{"formula": "monoclinic Zr₂NiSi₂", "sg": "C2/m, monoclinic", "case": "(010) face, film thickness 3.9 Å", "xc": "DFT (r2SCAN)", "mean nearest-neighbour (NN) spacing [angstrom]": 2.462, "film thickness (nucleus to nucleus) [angstrom]": 2.347, "minimum nearest-neighbour distance [angstrom]": 2.324}
{"formula": "MgY₂S₃", "case": "film with its surfaces parallel to the (100) planes, ~8 Å slab cut parallel to {110} of the cubic parent structure, with Dy occupying the outermost Y sites", "xc": "DFT-PBEsol", "mean nearest-neighbour (NN) spacing [angstrom]": 2.601, "thickness d from the bottommost to the topmost atom [angstrom]": 6.010, "substituent–host NN distance in the slab [angstrom]": 2.672}
{"formula": "hexagonal SrCuBi", "sg": "P6̄m2, hexagonal", "case": "(112̄0) face, film thickness 13.6 Å", "xc": "DFT (r2SCAN)", "mean nearest-neighbour (NN) spacing [angstrom]": 2.838, "film thickness (nucleus to nucleus) [angstrom]": 11.77, "minimum nearest-neighbour distance [angstrom]": 2.534}
{"formula": "orthorhombic V₄WRu", "sg": "Cmmm, orthorhombic", "case": "(100) face, film thickness 8.4 Å", "xc": "DFT (r2SCAN)", "mean nearest-neighbour (NN) spacing [angstrom]": 2.526, "film thickness (nucleus to nucleus) [angstrom]": 6.381, "minimum nearest-neighbour distance [angstrom]": 2.503}
{"formula": "barytocalcite BaCaC₂O₆", "case": "(010) face, film thickness 5.2 Å", "xc": "DFT (r2SCAN)", "mean nearest-neighbour (NN) spacing [angstrom]": 1.517, "film thickness (nucleus to nucleus) [angstrom]": 5.009, "minimum nearest-neighbour distance [angstrom]": 1.254}
{"formula": "trigonal Li₂SrSe₂", "sg": "P3̄m1, trigonal", "case": "(112̄0) face, film thickness 10.7 Å", "xc": "hybrid DFT (HSE06)", "mean nearest-neighbour (NN) spacing [angstrom]": 2.635, "film thickness (nucleus to nucleus) [angstrom]": 8.556, "minimum nearest-neighbour distance [angstrom]": 2.492}
{"formula": "L12 ZrPt₃", "sg": "Pm3̄m, cubic", "case": "(111) face, film thickness 6.9 Å", "xc": "DFT (r2SCAN)", "mean nearest-neighbour (NN) spacing [angstrom]": 2.794, "film thickness (nucleus to nucleus) [angstrom]": 4.575, "minimum nearest-neighbour distance [angstrom]": 2.777}
{"formula": "scandium orthoaluminate (ScAlO₃)", "case": "film with its surfaces parallel to the (010) planes, thickness: approx. 8 Å, indexing: ordered cell, substitution: Ga for outermost Sc", "xc": "DFT-PBEsol", "mean nearest-neighbour (NN) spacing [angstrom]": 1.806, "thickness d from the bottommost to the topmost atom [angstrom]": 6.511, "substituent–host NN distance in the slab [angstrom]": 1.863}
{"formula": "rhombohedral Cr₂Rh₂C", "sg": "R3̄m, rhombohedral", "case": "(101̄1) face, film thickness 7.0 Å", "xc": "DFT-PBEsol", "mean nearest-neighbour (NN) spacing [angstrom]": 2.170, "film thickness (nucleus to nucleus) [angstrom]": 6.026, "minimum nearest-neighbour distance [angstrom]": 1.911}
{"formula": "monoclinic CaAuBiSe₃", "sg": "P2₁/m, monoclinic", "case": "(100) face, film thickness 15.1 Å", "xc": "DFT-PBEsol", "mean nearest-neighbour (NN) spacing [angstrom]": 2.720, "film thickness (nucleus to nucleus) [angstrom]": 14.05, "minimum nearest-neighbour distance [angstrom]": 2.528}
{"formula": "rhombohedral MgLu₂TiO₆", "sg": "R3̄, rhombohedral", "case": "(112̄0) face, film thickness 10.9 Å", "xc": "hybrid DFT (HSE06)", "mean nearest-neighbour (NN) spacing [angstrom]": 1.985, "film thickness (nucleus to nucleus) [angstrom]": 9.925, "minimum nearest-neighbour distance [angstrom]": 1.820}
{"formula": "tetragonal MgCdZn₂O₄", "sg": "I4̄m2, tetragonal", "case": "(100) face, film thickness 11.1 Å", "xc": "hybrid DFT (HSE06)", "mean nearest-neighbour (NN) spacing [angstrom]": 2.101, "film thickness (nucleus to nucleus) [angstrom]": 9.168, "minimum nearest-neighbour distance [angstrom]": 2.024}